| Compound | Case | Method | Remark | Result |
|---|---|---|---|---|
| Mn on a Ru site at the Σ7 (321)[-111] symmetric tilt grain boundary of CsCl-structured RuAl | solute swapped for a Ru atom 1.2 Å from the plane of the boundary, one per 1.00 nm² of boundary area | DFT-r2SCAN | not checked against measurements | E_seg vs. substitutional solute in bulk RuAl (E_seg < 0: segregation favored) -0.08 eV |
| Ti substituting for Al at the coincidence interface of RuAl(110) with Ti-terminated TiN(111) | on the most loosely packed Al site, 1.64 nm²/solute, 13:21 matched surface cells, rotated 11.3°, TiN strained by 1.7%/-1.2% | DFT-r2SCAN | not checked against measurements; an idealized interface, with no sites tried inside the TiN | E_seg vs. substitutional solute in bulk RuAl (E_seg < 0: segregation favored) 0.47 eV |
| substitutional W on Al sites at the RuAl(110)/3C-SiC(111) interface (Si-terminated SiC) | A = 1.64 nm² per solute, coincidence lattice of 13:20 surface meshes, azimuthal rotation 16.1°, SiC strained by 0.8% and -1.3% | DFT-PBEsol | not checked against measurements; an idealized interface, with no sites tried inside the SiC | lowest segregation energy, referenced to a substitutional site in bulk RuAl (negative values favour segregation) 0.12 eV |